At the HISS level, RbAgH$_{2}$Br$_{4}$ (100) [#23] (thickness t = 9.2 Å) shows a theoretical electronic band gap of 4.0 eV. According to LDA, the neutral point defect V$_{\mathrm{Ir}}$ (5-fold site) in NpIr$_{2}$Si$_{2}$ [#67] (30-site supercell) (remark: not the ground state) has a density of states within about 0.4 eV of the Fermi energy of 1.735 states/eV per atom, a spin polarization near the Fermi level of 69.95 %, a net magnetic moment of the simulation cell (spin only) of 20.6 Bohr magnetons and a maximum atom-resolved spin moment of 3.252 Bohr magnetons.